Calculated properties

The (101) surface of Ca3Cu2O4Cl2 (I4/mmm) (7.6 Å film) was studied in DFT (PBE), where its vacuum work function equals 5.34 eV.

A (001) thin film of NiSi (about 11 Å thick, with palladium in place of the outermost nickel) was studied in DFT (PBE), where its vacuum work function equals 4.66 eV.

Within DFT-LDA, a (11-20)-oriented TaMoC2 surface (P-6m2) (7.3 Å slab) is found to have a vacuum work function of 4.45 eV.

The (001) surface of TiNiGe (Pnma) (10.6 Å film) was studied in DFT (PBEsol), where its vacuum work function equals 3.99 eV.

A two-dimensional (2D) nanosheet of AuBiAsBr (R3m) (number of layers: 1) was studied in PBE+D3(BJ) (remark: doubtful), where its vacuum work function equals 5.19 eV.

The (100) surface of RuNiAl3 (I4mm) (7.6 Å film) was studied in DFT (PBEsol), where its vacuum work function equals 4.16 eV.

The (10-10) surface of hcp Y (P63/mmc) (9.3 Å film) was studied in r2SCAN meta-GGA, where its vacuum work function equals 3.42 eV. When Y (P63/mmc) is measured, the work function is 3.07 eV (thermionic).

Within r2SCAN meta-GGA, the (110) surface of RuO2 (Pa-3) (5.1 Å film) is found to have a vacuum work function of 4.87 eV. When RuO2 (P42/mnm) is measured, the work function is 4.8 eV.